Computed values

Formula, Case, Functional, Remark, Result
a-In–Ga–Zn–O with cation ratio In:Ga:Zn = 2:2:1, "In atom (bonded to 5 O; 3.63 Å from the defect) at interstitial H (charge +1; as a hydroxyl; nearest metals Zn at 2.5 Å, Zn at 2.7 Å, Ga at 2.8 Å, In at 2.8 Å and In at 2.9 Å)", LAK on r2SCAN geometries, "such values missed their lab check, which had only other elements; a learned potential made the glass", ¹¹⁵In quadrupole coupling C_Q (eQV_zz/h) 112 MHz
"NH₂/NH-terminated amorphous Si₃N₄ (4.3 NH₂/nm², 4.3 NH/nm²)", "reaction N-H* + Ru(tmm)(CO)3 → N-Ru(CO)3(tmm·H)* (Ru(tmm)(CO)3 = tricarbonyl(trimethylenemethane)ruthenium) at a full inhibitor layer of 2,2,6,6-tetramethyl-3,5-heptanedione (enol) (bound by Hthd + NH2* → C11H19O2* + NH3; 1.7 per nm²), less one molecule per cell,, surface cell area 1.16 nm², p = 10 Pa", transition-state theory on r2SCAN+rVV10, "not checked against measurements; from a constrained structure, not a true saddle; its edge-sharing tetrahedra may be unusually reactive; one patch of a glass that a learned potential made; the product can fall back, so it assumes a further step that takes 1 s; the reference layer relaxed to a lower form; the slab has a lower form; the true top may be higher; with estimated vibrations", "log₁₀ of the net reaction rate per surface site (s⁻¹) at 150 °C, side reactions ignored -12.2; log₁₀ of the net reaction rate per surface site (s⁻¹) at 250 °C, side reactions ignored -12.4; log₁₀ of the net reaction rate per surface site (s⁻¹) at 350 °C, side reactions ignored -12.6"